Simulation summary

compound  symmetry  system  method  remark  ΔEf [eV]
tetragonal Bi4Sc5Te  I4/m  O(i)^×, 30-atom host supercell, chemical potentials taken from the elemental phases  r²SCAN  -  -2.96
monoclinic Hg6SSe5  Cm  v(Se)^× (site 4 of 5), 24-atom host supercell, chemical potentials taken from the elemental phases  r²SCAN  doubtful: it includes the strain energy of another functional's geometry  1.19
AcHgO6I  P312  neutral Cu interstitial, 27-atom cell, from the pure elements  LAK  doubtful: it includes the strain energy of another functional's geometry  2.43
rhombohedral Al7P4As2Sb  R3m  As(Al)^× (site 7 of 7), 56-atom host supercell, chemical potentials taken from the elemental phases  LDA  doubtful: it includes the strain energy of another functional's geometry  2.36
rhombohedral Ta3TiMg3N8  R-3m  Ta(Mg)^×, 30-atom host supercell, chemical potentials taken from the elemental phases  r²SCAN+SOC  -  -0.35
Au4Ag4Sn  I4/mmm  neutral Ag vacancy, 27-atom cell, from the pure elements  WC  doubtful: it includes the strain energy of another functional's geometry  1.14
BeGePAs  I212121  neutral P vacancy, 64-atom cell, from the pure elements  r²SCAN+D3(BJ)-ATM  doubtful: it includes the strain energy of another functional's geometry  2.90
hexagonal ScMg15  P-6m2  H(i)^×, 48-atom cell, Sc-rich growth conditions  SCAN+rVV10  doubtful: it includes the strain energy of another functional's geometry  -0.33
InAl5As6  R3  neutral As vacancy (site 3 of 4), 24-atom cell, from the pure elements  r²SCAN  -  4.75
monoclinic ordered MoS0.75Se0.5Te0.75  Pm  v(Mo)^× (next to 4 S and 2 Te), 24-atom host supercell, chemical potentials taken from the elemental phases  rVV10  -  4.12
TaMo3Se4Te4  Cm  neutral O interstitial, 24-atom cell, from the pure elements  HSE  doubtful: it includes the strain energy of another functional's geometry  -0.91
tetragonal Pd9Cr2Sb  P4/mmm  C(i)^×, 24-atom host supercell, chemical potentials taken from the elemental phases  GGA-PBEsol  -  1.77
rhombohedral Al5CuNi2  R3m  Al(Ni)^× (6-fold site), 32-atom host supercell, chemical potentials taken from the elemental phases  r²SCAN+rVV10  -  1.15
rhombohedral MnTl2GeCl6  R-3  Ge(Tl)^×, 30-atom host supercell, chemical potentials taken from the elemental phases  LDA  not the ground state; doubtful: it includes the strain energy of another functional's geometry  2.67
trigonal ordered CdSe0.75Te0.25  P3m1  Cd(Te)^× (site 1 of 2), 48-atom host supercell, chemical potentials taken from the elemental phases  HSE  doubtful: it includes the strain energy of another functional's geometry  3.49
cubic GaZnCoRh  F-43m  Rh(Co)^×, 32-atom host supercell, chemical potentials taken from the elemental phases  SOGGA11  -  -0.80